Calculations on a neutral S vacancy (next to 2 Hf and 1 Ti) in a sheet of Hf2ZrTiS8 (36-atom cell, from the pure elements) with DFT (r2SCAN) (remark: doubtful: it includes the strain energy of another functional's geometry) yield a defect formation energy of 3.1 eV. With vdW-DF-cx, we obtain for a neutral N vacancy (site 1 of 2) in beta-Si3N4 [P63/m] (28-atom cell, Si-rich) (remark: doubtful: it includes the strain energy of another functional's geometry) a defect formation energy of 3.7 eV.